Simulation summary

Q: What does r²SCAN give for an In atom (bonded to 6 O; 3.25 Å from the defect) at interstitial H (charge -1; as a hydroxyl; nearest metals Zn at 2.3 Å, Zn at 2.6 Å, In at 2.9 Å, In at 3.0 Å and In at 3.3 Å) in a-InGaZnO₄ (low density, 5.24 g/cc) (remark: not checked against measurements; a learned potential made the glass; metals trap two of the electrons, and in HSE06 such forms are almost never as stable as charge +1; without the cell's charged background, about 0.2 eV higher per unit of positive charge; with the core hole its sign may differ)?
A: The initial-state ΔBE(In 1s) vs. the In mean in the defect-free film is -0.37 eV and the defect-induced initial-state shift in the In 1s binding energy of the same atom is 0.21 eV.

Q: What does r²SCAN give for an In atom (with a share of the trapped electrons; neighbours O at 2.15, 2.18 and 2.46 Å; nearest metal In at 2.81 Å; 2.0 Å from the defect) at an O vacancy (charge 0; the missing O was bonded to 2 In and 2 Zn; nearest metals In at 2.0 Å, In at 2.2 Å, Zn at 2.6 Å, Zn at 3.1 Å and In at 3.7 Å) in amorphous phase of In-Ga-Zn-O with 2:1:2 cation stoichiometry (remark: not checked against measurements; a learned potential made the glass; it may ionize in a larger cell; with the core hole its sign may differ)?
A: The initial-state ΔBE(In 1s) vs. the In mean in the defect-free film is 0.20 eV and the defect-induced initial-state shift in the In 1s binding energy of the same atom is -0.07 eV.

Task: estimate the r²SCAN result for an In atom (bonded to 6 O; 3.94 Å from the defect) at interstitial H (charge -1; as H on metal; nearest metals In at 1.8 Å, In at 2.0 Å, In at 2.9 Å, In at 2.9 Å and In at 3.0 Å) in amorphous In-Zn oxide (In:Zn = 1:1) (remark: not checked against measurements; a learned potential made the glass; usually not the lowest form at this charge; without the cell's charged background, about 0.2 eV higher per unit of positive charge; with the core hole its sign may differ).
Answer: initial-state ΔBE(In 1s) vs. the In mean in the defect-free film 0.40 eV and defect-induced initial-state shift in the In 1s binding energy of the same atom -0.01 eV

Q: What does r²SCAN give for an In atom (with a share of the trapped electrons; neighbours O at 2.18, 2.26, 2.35 and 2.46 Å; nearest metal Zn at 2.60 Å; 4.01 Å from the defect) at interstitial H (charge -1; as a hydroxyl; nearest metals In at 2.5 Å, Zn at 2.5 Å, In at 2.6 Å, In at 2.6 Å and Zn at 2.7 Å) in amorphous In-Ga-Zn oxide (In:Ga:Zn = 2:1:1) (remark: not checked against measurements; a learned potential made the glass; metals trap two of the electrons, and in HSE06 such forms are almost never as stable as charge +1; without the cell's charged background, about 0.2 eV higher per unit of positive charge; with the core hole its sign may differ)?
A: The initial-state ΔBE(In 1s) vs. the In mean in the defect-free film is 0.34 eV and the defect-induced initial-state shift in the In 1s binding energy of the same atom is -0.02 eV.

Task: estimate the r²SCAN result for an In atom (with a share of the trapped electrons; neighbours O at 2.05, 2.10 and 2.23 Å; nearest metal In at 2.82 Å; 4.08 Å from the defect) at an O vacancy holding one H (charge -1; as H on metal; the missing O was bonded to 3 In and 1 Zn; nearest metals Zn at 1.7 Å, In at 2.1 Å, In at 2.4 Å, In at 2.5 Å and In at 3.5 Å) in amorphous phase of In-Ga-Zn-O with 3:1:2 cation stoichiometry (remark: not checked against measurements; a learned potential made the glass; it may ionize in a larger cell; metals trap two of the electrons, and in HSE06 such forms are almost never as stable as charge +1; without the cell's charged background, about 0.2 eV higher per unit of positive charge; with the core hole its sign may differ).
Answer: initial-state ΔBE(In 1s) vs. the In mean in the defect-free film 0.11 eV and defect-induced initial-state shift in the In 1s binding energy of the same atom 0.33 eV

Q: What does r²SCAN give for an In atom (bonded to 5 O; 3.43 Å from the defect) at interstitial H (charge +1; as a hydroxyl; nearest metals In at 2.6 Å, In at 2.7 Å, In at 2.8 Å, Ga at 3.0 Å and In at 3.2 Å) in amorphous phase of In-Ga-Zn-O with 10:1:1 cation stoichiometry (remark: not checked against measurements; a learned potential made the glass; without the cell's charged background, about 0.2 eV higher per unit of positive charge; with the core hole its sign may differ)?
A: The initial-state ΔBE(In 1s) vs. the In mean in the defect-free film is 0.06 eV and the defect-induced initial-state shift in the In 1s binding energy of the same atom is 0.14 eV.